Simulation summary

CaCuP2, (100) film, about 10 Å thick (on the ordered crystal's own axes), with Y for the outermost Ca | HSEsol (remark: doubtful) | mean density of states in a window of roughly ±0.2 eV centred on EF: 0.209 states/eV per atom